Simulation summary

compound & symmetry & case & theory & result \\
\hline
YLuO$_3$ & #5 & (110)-oriented surface, top layer Lu$_3$O$_3$, then YO$_3$ and, on the other side, top layer O, then YO, O and Y$_2$O & r2SCAN meta-GGA & average surface formation energy 1.40 J m⁻²; offset of occupied surface levels above the VB edge 0.30 eV; onset of empty surface states below the bulk CB edge 0.75 eV; isotropic part of the mean tensile surface stress 0.4 N/m \\
Cr3Rh & Pm-3n & (100) surface, ending in Cr over Cr2Rh and, on the other side, ending in Cr2Rh over Cr & r2SCAN meta-GGA & average surface formation energy 2.21 J m⁻²; isotropic part of the mean tensile surface stress -0.3 N/m \\
C15 Fe$_2$Hf & - & (110)-oriented surface, top layer Fe, then HfFe and, on the other side, top layer HfFe, then Fe & r2SCAN meta-GGA & average surface formation energy 2.71 J m⁻²; isotropic part of the mean tensile surface stress 1.5 N/m \\
YSi$_3$ & #139 & (110)-oriented surface, top layer Si, then Si and Y and, on the other side, top layer YSi$_2$, then Si & r2SCAN meta-GGA & average surface formation energy 1.02 J m⁻²; isotropic part of the mean tensile surface stress 1.7 N/m \\
Cr$_5$Ba$_5$O$_{14}$ & #164 & (01$\bar{1}$1)-oriented surface, top layer Ba, then Ba and O and, on the other side, top layer Ba, then O & r2SCAN meta-GGA & average surface formation energy 0.89 J m⁻²; isotropic part of the mean tensile surface stress 0.3 N/m \\
NiSc$_2$ & #227 & (100)-oriented surface, top layer 4 Sc, then Sc and, on the other side, top layer Sc, then 2 Ni & r2SCAN meta-GGA & average surface formation energy 1.53 J m⁻²; isotropic part of the mean tensile surface stress 1.6 N/m \\
YAu2Ga & P63/mmc & (0001) surface, ending in Ga over Au and, on the other side, ending in Au over Y & r2SCAN meta-GGA & average surface formation energy 1.19 J m⁻²; isotropic part of the mean tensile surface stress 1.8 N/m \\
Tl$_3$Dy$_5$ & #193 & (10$\bar{1}$0)-oriented surface, top layer Dy, then Dy and Tl and, on the other side, top layer DyTl, then Dy & r2SCAN meta-GGA & average surface formation energy 1.09 J m⁻²; isotropic part of the mean tensile surface stress 0.5 N/m \\
PbAgNd & #186 & (0001)-oriented surface, top layer Ag, then Pb and, on the other side, top layer Nd, then Pb & r2SCAN meta-GGA & average surface formation energy 1.19 J m⁻²; isotropic part of the mean tensile surface stress 0.1 N/m \\
Nb$_4$SrO$_6$ & #123 & (100)-oriented surface, top layer SrNbO$_3$, then Nb$_3$O$_3$ and, on the other side, top layer Nb$_3$O$_3$, then SrNbO$_3$ & r2SCAN meta-GGA & average surface formation energy 1.40 J m⁻²; isotropic part of the mean tensile surface stress 2.5 N/m \\
ZnRuCoNb & #216 & (100)-oriented surface, top layer NbZn, then CoRu and, on the other side, top layer CoRu, then NbZn & r2SCAN meta-GGA & average surface formation energy 2.76 J m⁻²; isotropic part of the mean tensile surface stress 3.3 N/m \\
La4B2CI5 & C2/m & (20-1) surface, ending in I (out of La2I) over LaI, I, La, C, C, La, I, I, LaI, La2I and I and, on the other side, ending in I over 2 La (out of La2I) and I & r²SCAN+rVV10 & average surface formation energy 0.32 J m⁻²; isotropic part of the mean tensile surface stress -0.1 N/m \\